{"formula": "amorphous Fe₆₈B₂₇Al₅", "xc": "DFT-r2SCAN", "remark": "a learned potential made the glass; this method failed its lab check", "lattice thermal conductivity at 300 K [W/(m·K)]": 0.86}
{"formula": "amorphous Fe₆₇B₁₆Si₁₂Ta₅", "xc": "DFT-r2SCAN", "remark": "a learned potential made the glass; this method failed its lab check", "lattice thermal conductivity at 300 K [W/(m·K)]": 0.78}